NiRuSi4 [P4/mmm], manganese replacing ruthenium, 1 of 4 replaced
functional: vdW-DF-cx
density of states within about 0.4 eV of the Fermi level: 0.428 states/eV per atom
spin polarisation near the Fermi level: -9.85 %
net spin moment of the cell: 1.01 μB
largest spin moment on one atom: 0.932 μB

CHf3N3Ti [P4mm], niobium replacing hafnium (next to 4 C and 2 N), doped with 16.7% niobium
functional: rSCAN
density of states within about 0.4 eV of the Fermi level: 0.323 states/eV per atom

P2W [Cmc2_1], neutral phosphorus-site vacancy (4-fold site), 36-atom host supercell
functional: PBEsol
density of states within about 0.4 eV of the Fermi level: 0.325 states/eV per atom

CaZrPt6 [P4/mmm], neutral Pt interstitial, 32-atom cell
functional: PBE
remark: doubtful
density of states within about 0.4 eV of the Fermi level: 0.558 states/eV per atom